{"formula": "amorphous SiO2 surface model (OH coverage = 4.1 nm⁻²)", "case": "band of the rock of CH3 bonded to Si (the 2nd highest in wavenumber of 3 such; one mode per cell) at the reacting site after the step O-H* + O-SiMe2(NMe2)* → (O)2SiMe2* + HNMe2 (earlier: SiMe2(NMe2)2 binds at O-H and loses NMe2 as HNMe2), 1.5 nm² cell", "xc": "PBEsol", "remark": "not checked against measurements; one small patch, and a learned potential made the glass; the product may have lower forms; rough, from few k-points", "infrared intensity (per cell, summed over both in-plane directions) [km/mol]": 2.7}